r2SCAN+rVV10 predicts that CsRbAgP (P21/m) has an electron band mass of 0.39 m₀.
r²SCAN predicts that KAc(NH2)4 (C2/c) has an electron band mass of 0.46 m₀.
r2SCAN+rVV10 predicts that Ga2Se2S (Imm2) has an electron band mass of 0.20 m₀.
r2SCAN+rVV10 gives K2Pt(SH)6 (P-3) an electron band mass of 1.20 m₀.
r²SCAN predicts that KEuCr2O8 (C2/m) has an electron band mass of 22.00 m₀.
r2SCAN+rVV10 gives C12H11NO3 (P-1) an electron band mass of 6.40 m₀.
r²SCAN gives Ca2MgP2 (Cmc21) an electron band mass of 0.41 m₀.
r2SCAN+U gives Y2MgVO6 (C2/m) an electron band mass of 5.40 m₀.
r²SCAN predicts that LiGdSe2 (R-3m) has an electron band mass of 0.56 m₀.
r2SCAN+rVV10 predicts that Rb2Sc2HfTe6 (C2/m) has an electron band mass of 0.65 m₀.
r2SCAN+rVV10 gives Cu2O(SeO3)2 (Pba2) an electron band mass of 1.50 m₀.
r2SCAN+rVV10 predicts that C7H5NO3S (P21/c) has an electron band mass of 13.00 m₀.